| formula | functional | remark | 0 K thermochemical limit for the reaction [eV] |
|---|---|---|---|
| the gas-phase dissociative ionization e⁻ + Ir(CO)2(NO) → Ir(CO)(NO) + CO⁺ + 2 e⁻ | r2SCAN-D4//ωB97X-D3(BJ) | not checked against measurements | 15.66 |
| gas-phase dissociative electron attachment e⁻ + AlH2(NMe3) → AlH(NMe3)⁻ (as loosely held pieces) + H | r2SCAN-D4//ωB97X-D3(BJ) | not checked against measurements | 2.96 |